BEEF-vdW on rev-vdW-DF2 geometries run on clean θ-TaN(0001) (Ta-terminated), ordered monolayer of the carboxylic acid C19H38O2 (R-COOH → RCOO* + ½ H2, R = octadecyl), 5.38 molecules per nm², 2 per cell (remark: this kind of calculation missed its lab check; such changes were mostly too negative; a carboxylate has bent over, and binds through its carbon too) finished: work function change upon coating = -1.59 eV
harmonic transition-state theory on optB88-vdW//rev-vdW-DF2 run on SiI₃CH₃* → SiI₂CH₃* + I* on the Mo/Si-terminated (110) surface of tetragonal MoSi₂ (remark: the same calculation in rev-vdW-DF2 missed its lab check on barriers; the saddle has no imaginary mode on a rigid slab; the barrier may be too low, as DFT didn't follow the whole path; an earlier saddle may be higher) finished: log10 of the forward rate coefficient in s⁻¹ at 200 °C = 9.3, log10 of the forward rate coefficient in s⁻¹ at 300 °C = 9.8, log10 of the forward rate coefficient in s⁻¹ at 400 °C = 10.3, log10 of the site-normalized backward rate constant in s⁻¹ at unit coverages, 300 °C = 3.2, log10 of the probability of reaction per surface impingement from the gas at 300 °C = 0.0